{"formula": "alpha-aluminum oxide", "case": "beryllium on the aluminum site (Be_Al), charge 0, spin 1/2, about C1 symmetry, nucleus: O with 4 Al at 1.87 to 2.03 Å, 2.46 Å from the atom with the most spin", "xc": "HSE", "¹⁷O principal hyperfine coupling constant (smallest in magnitude) [MHz]": 2.73, "¹⁷O principal hyperfine coupling constant (middle by magnitude) [MHz]": 2.84, "¹⁷O principal hyperfine coupling constant (largest in magnitude) [MHz]": -65.7, "A_iso^core(¹⁷O) [MHz]": 18.9}
{"formula": "m-zirconium dioxide", "case": "technetium on the zirconium site (Tc_Zr), charge +1, spin 1, about C1 symmetry, nucleus: O with 1 Tc at 2.13 Å, 3 Zr at 2.20 to 2.31 Å and 1 O at 2.42 Å, 2.13 Å from the atom with the most spin", "xc": "HSE", "¹⁷O principal hyperfine coupling constant (smallest in magnitude) [MHz]": -0.53, "¹⁷O principal hyperfine coupling constant (middle by magnitude) [MHz]": -2.72, "¹⁷O principal hyperfine coupling constant (largest in magnitude) [MHz]": 8.70, "A_iso^core(¹⁷O) [MHz]": -1.14}
{"formula": "rutile tin dioxide", "sg": "P4_2/mnm, #136", "case": "platinum on the tin site (Pt_Sn), charge +1, spin 1/2, about D2h symmetry, nucleus: O with 1 Pt at 2.00 Å and 2 Sn at 2.08 to 2.11 Å, 2.0 Å from the atom with the most spin, mean of 4 alike", "xc": "HSE", "¹⁷O principal hyperfine coupling constant (smallest in magnitude) [MHz]": 2.23, "¹⁷O principal hyperfine coupling constant (middle by magnitude) [MHz]": 3.34, "¹⁷O principal hyperfine coupling constant (largest in magnitude) [MHz]": -14.0, "A_iso^core(¹⁷O) [MHz]": 3.83}
{"formula": "rutile germania", "sg": "P4_2/mnm, #136", "case": "defect pair of aluminum on the germanium site and silicon on the germanium site (Al_Ge–Si_Ge), charge 0, spin 1/2, about Cs symmetry, nucleus: O with 3 Ge at 1.89 to 1.90 Å, 2.7 Å from the atom with the most spin, mean of 2 alike", "xc": "HSE", "¹⁷O principal hyperfine coupling constant (smallest in magnitude) [MHz]": 1.70, "¹⁷O principal hyperfine coupling constant (middle by magnitude) [MHz]": 2.00, "¹⁷O principal hyperfine coupling constant (largest in magnitude) [MHz]": -9.89, "A_iso^core(¹⁷O) [MHz]": 2.93}
{"formula": "IGZO", "sg": "P2/m, #10", "case": "defect pair of lithium on the zinc site and a zinc-on-gallium antisite defect (Li_Zn–Zn_Ga), Ga and Zn ordered in rows, charge -1, spin 1/2, about C1 symmetry, nucleus: O with 1 Li at 1.95 Å and 3 In at 2.12 to 2.14 Å, 2.81 Å from the atom with the most spin", "xc": "HSE", "¹⁷O principal hyperfine coupling constant (smallest in magnitude) [MHz]": -2.24, "¹⁷O principal hyperfine coupling constant (middle by magnitude) [MHz]": -2.43, "¹⁷O principal hyperfine coupling constant (largest in magnitude) [MHz]": -18.4, "A_iso^core(¹⁷O) [MHz]": 4.26}
{"formula": "beta-Ga2O3", "sg": "C2/m", "case": "Ca on Ga's site next to Cl on O's site, charge +2, spin 1, on the Ga site with 4 O at a mean 1.84 Å and the O site with 3 Ga at a mean 1.91 Å, about C1 symmetry, nucleus: O with 2 Ga at 1.85 to 1.90 Å and 1 Ca at 2.15 Å, 3.83 Å from the atom with the most spin", "xc": "HSE", "¹⁷O principal hyperfine coupling constant (smallest in magnitude) [MHz]": -5.75, "¹⁷O principal hyperfine coupling constant (middle by magnitude) [MHz]": -6.08, "¹⁷O principal hyperfine coupling constant (largest in magnitude) [MHz]": -113, "A_iso^core(¹⁷O) [MHz]": 30.0}
{"formula": "HZO", "sg": "Pc, #7", "case": "defect pair of carbon on the oxygen site and yttrium on the zirconium site (C_O–Y_Zr), polar orthorhombic phase, Hf and Zr in alternate (001) planes, charge +2, spin 1/2, on the O site with 2 Hf and 2 Zr at a mean 2.19 Å, about C1 symmetry, nucleus: O with 1 C at 1.38 Å, 2 Zr at 2.16 to 2.50 Å and 1 Hf at 2.30 Å, 1.38 Å from the atom with the most spin", "xc": "HSE", "¹⁷O principal hyperfine coupling constant (smallest in magnitude) [MHz]": 5.35, "¹⁷O principal hyperfine coupling constant (middle by magnitude) [MHz]": 6.80, "¹⁷O principal hyperfine coupling constant (largest in magnitude) [MHz]": -42.2, "A_iso^core(¹⁷O) [MHz]": 11.6}
{"formula": "anatase (titanium dioxide)", "case": "cobalt on the titanium site (Co_Ti), charge +1, spin 1, about Cs symmetry, nucleus: O with 1 Co at 1.85 Å and 2 Ti at 1.97 Å, 1.85 Å from the atom with the most spin", "xc": "HSE", "remark": "a lower, rearranged state exists", "¹⁷O principal hyperfine coupling constant (smallest in magnitude) [MHz]": 0.07, "¹⁷O principal hyperfine coupling constant (middle by magnitude) [MHz]": 7.42, "¹⁷O principal hyperfine coupling constant (largest in magnitude) [MHz]": -7.96, "A_iso^core(¹⁷O) [MHz]": 0.49}